compound & space group & system & method & result & expt. \\
\hline
Ca$_2$FeO$_5$V & Cc, no. 9 & - & PBE+U & lattice parameter a 15.94 Å; lattice constant b 5.642 Å; unit-cell edge length c 5.539 Å; conventional-cell β 110.2 ° & - \\
AsIn$_2$P & Cm, no. 8 & biaxial ε$_∥$ = -0.8%, (001) plane & DFT (PBEsol) & lattice parameter a 21.80 Å; lattice constant b 4.200 Å; unit-cell edge length c 7.351 Å; crystal density 5.258 g/cm^3; mean nearest-neighbor separation 2.559 Å; min. As–1NN distance 2.597 Å & - \\
RhPtO4 & Cmmm & +0.75% uniaxial strain along [010] & DFT (PBEsol) & lattice parameter a 6.338 Å; lattice constant b 6.424 Å; unit-cell edge length c 3.120 Å; crystal density 9.462 g/cm^3; mean nearest-neighbor separation 1.965 Å; min. Rh–1NN distance 1.968 Å & - \\
AsGa$_4$P$_2$Sb & Cm, no. 8 & biaxial ε$_∥$ = -2.4%, (001) plane & DFT (PBEsol) & lattice parameter a 14.49 Å; lattice constant b 3.896 Å; unit-cell edge length c 6.952 Å; crystal density 5.076 g/cm^3; mean nearest-neighbor separation 2.387 Å; min. P–1NN distance 2.338 Å & - \\
AlB$_5$P$_6$ & P-62m, no. 189 & - & PBE+D3(BJ) & lattice parameter a 5.764 Å; unit-cell edge length c 6.786 Å; crystal density 2.269 g/cm^3; mean nearest-neighbor separation 1.895 Å; min. P–1NN distance 1.809 Å; longest P–X distance (X = first-shell neighbor) 1.924 Å & - \\
CN$_4$Ta$_5$ & R-3m, no. 166 & at 3 GPa & DFT (PBEsol) & lattice parameter a 3.103 Å; unit-cell edge length c 37.88 Å; crystal density 15.34 g/cm^3; mean nearest-neighbor separation 2.177 Å; min. Ta–1NN distance 2.165 Å; longest Ta–X distance (X = first-shell neighbor) 2.244 Å & - \\
delafossite CuO$_2$Sc & R-3m, no. 166 & at 3 GPa & DFT (PBEsol) & lattice parameter a 3.178 Å; unit-cell edge length c 16.95 Å; crystal density 4.722 g/cm^3; mean nearest-neighbor separation 1.881 Å; min. Cu–1NN distance 1.809 Å; longest Cu–X distance (X = first-shell neighbor) 1.809 Å & CuO2Sc (delafossite, R-3m) at ambient pressure: a = 3.22, c = 17.099 Å \\
Ga$_2$InN$_3$ & Cm, no. 8 & biaxial ε$_∥$ = -3%, (001) plane & DFT (PBEsol) & lattice parameter a 16.68 Å; lattice constant b 3.191 Å; unit-cell edge length c 5.473 Å; crystal density 6.756 g/cm^3; mean nearest-neighbor separation 1.948 Å; min. N–1NN distance 1.883 Å & - \\